{"formula": "AuMg2PtSr(001) surface", "sg": "I4mm", "case": "Sr-terminated, with Pt beneath and, on the other side, Au-terminated, with 2 Mg beneath", "xc": "r2SCAN", "surface energy γ̄ (mean of top and bottom surfaces) [J/m2]": 0.92, "directionally averaged mean tensile surface stress f [N/m]": 0.4}
{"formula": "AsMg2P3Si2", "sg": "C2", "case": "P_As, under the most favorable growth conditions for the defect", "xc": "r2SCAN with HSE06 band edges", "charge-state +2 formation energy (E_F at the VB maximum) [eV]": 0.69, "charge-state 0 formation energy (E_F at the VB maximum) [eV]": 0.01}
{"formula": "Nb3Sn0.75Rh0.25", "sg": "Pm-3n", "case": "random substitutional alloy", "xc": "r2SCAN", "enthalpy of mixing [meV per atom]": 12.0, "solid-solution interaction parameter W [eV per shared site]": 0.257, "net spin magnetization [μB per atom]": 0.00, "mass density [g/cm³]": 8.96, "excess volume over the linear Vegard interpolation between end members [%]": -0.1}
{"formula": "HgMg2Te3", "sg": "Cc", "case": "Hg_Mg, 4a site (0, 0.08, 0), most favorable growth conditions for the defect", "xc": "r2SCAN+rVV10 with HSE06 band edges", "remark": "further charges may be stable", "charge-state +2 formation energy (E_F at the VB maximum) [eV]": -0.08, "charge-state 0 formation energy (E_F at the VB maximum) [eV]": -0.01}
{"formula": "ScAlO3 perovskite", "sg": "Pnma", "case": "Cl on O's site, site 4c at 0.46 0.25 0.62", "xc": "r2SCAN with HSE06 band edges", "remark": "further charges may be stable", "number of unpaired electrons (q = +1)": 0.00, "number of unpaired electrons (q = 0)": 1}
{"formula": "zinc-blende gallium(III) antimonide(100) surface", "sg": "F-43m", "case": "terminated by half a layer of Ga, with Sb beneath, from the bulk band edges", "xc": "r2SCAN+rVV10", "electron affinity (EA) [eV]": 3.92, "measured": "GaSb (F-43m): electron affinity 4.1 eV"}
{"formula": "C6H4Ag2N2O5", "sg": "P21/c", "case": "self-trapped hole", "xc": "r2SCAN+rVV10", "energy gain of the trapped state over the delocalized state [eV]": 0.75, "level energy relative to the VBM (E − E_VBM) [eV]": 1.60, "strain energy of the distorted lattice [eV]": 0.85, "migration barrier [eV]": 0.37}
{"formula": "Ga4LaPd6(10-10) surface", "sg": "P-6m2", "case": "terminated by half a layer of La, with Pd beneath", "xc": "r2SCAN", "electron work function [eV]": 3.67}
{"formula": "monoclinic HfO2", "sg": "P21/c", "case": "Sn on Hf's site next to a vacancy of O", "xc": "HSE06", "remark": "shallow levels aren't counted", "maximum stable charge [e]": 2, "q_min (most negative stable charge) [e]": -2}
{"formula": "Ca2Cu2Al3", "sg": "C2/m", "case": "(20-1) surface, ending in half a plane of Ca over Al", "xc": "r2SCAN", "outward displacement of the outermost Ca atoms relative to the slab centre [Å]": -0.20}
{"formula": "ditin trioxide", "sg": "R-3", "case": "N_O, under the most favorable growth conditions for the defect", "xc": "r2SCAN+rVV10 with HSE06 band edges", "defect formation energy with E_F halfway between the VBM and CBM [eV]": 1.43}
{"formula": "lanthanum zirconium oxide", "sg": "Fd-3m", "case": "La_i, under the most favorable growth conditions for the defect", "xc": "r2SCAN with HSE06 band edges", "remark": "further charges may be stable", "charge-state +3 formation energy (E_F at the VB maximum) [eV]": -8.20, "charge-state +2 formation energy (E_F at the VB maximum) [eV]": -3.59, "charge-state +1 formation energy (E_F at the VB maximum) [eV]": 0.44}